Simulation summary

r2SCAN run on amorphous ternary oxide containing indium and zinc in a mole ratio of 1 to 3, O atom (bonded to 4 Zn; 3.06 Å from the defect) at interstitial H (charge -1; as H on metal; nearest metals Zn at 1.6 Å, Zn at 1.7 Å, Zn at 2.0 Å, Zn at 2.6 Å and Zn at 3.4 Å) (remark: such values missed their lab check; a learned potential made the glass; usually not the lowest form at this charge) finished: C_Q (e²qQ/h) of ¹⁷O = 2.69 MHz, EFG tensor asymmetry = 0.32
r2SCAN run on amorphous In-Zn oxide (In:Zn = 5:1), O atom (bonded to 4 In; 3.88 Å from the defect) at interstitial H (charge +1; as a hydroxyl; nearest metals Zn at 2.5 Å, In at 2.6 Å, In at 2.6 Å, In at 3.0 Å and Zn at 3.2 Å) (remark: such values missed their lab check; a learned potential made the glass) finished: C_Q (e²qQ/h) of ¹⁷O = 3.40 MHz, EFG tensor asymmetry = 0.33